First-principles data

Q: What does r2SCAN give for self-trapped holes (a peroxide at charge +2) in amorphous In-Ga-Zn oxide (In:Ga:Zn = 4:1:1) (on atoms within a few Å of an O site at the top of the valence band, originally bonded to Zn at 1.91 Å, Zn at 1.91 Å, In at 2.12 Å) (remark: a learned potential made the glass; not checked against measurements, and a related check on crystals missed; a single hole may be bound too weakly; one site in one model; the holes would rather be in the valence band)?
A: The (+/0) CTL below the CBM is 1.13 eV and the (+/0) CTL above the VBM is -0.02 eV.

Q: What does r2SCAN give for wurtzite Al0.75Sc0.25N with Si on 18.8% of the cation sites and compensating vacancies on 6.25% of the cation sites (stress-free, one quasi-random Al24Sc12Si9N48 cell) (remark: not checked against measurements)?
A: The unit-cell parameter a is 3.228 Å and the unit-cell parameter c is 4.863 Å.

Task: estimate the RPBE//rev-vdW-DF2 result for SiCl3CH3 on Ni-terminated δ-Ni2Si(100), axes b < a < c (remark: the same calculation in rev-vdW-DF2 missed its lab check).
Answer: binding energy to the surface (negative if bound) -0.03 eV and formation energy relative to CH4(g), SiH4(g), HCl(g) and H2(g) -1.99 eV

Q: What does HSE06 on r2SCAN+rVV10 geometries give for α-PbO2-type TiO2 with 1 Zn and 2 Sb both substituting for Ti per 8 formula units (energetically preferred among sampled configurations, mechanically free) (remark: the same calculation in r2SCAN+rVV10 missed its lab check; these methods wrongly put other TiO2 phases below rutile; the α-PbO2-type cell's phonons weren't tested)?
A: The total energy with respect to the rutile phase is -1.0 meV per formula unit.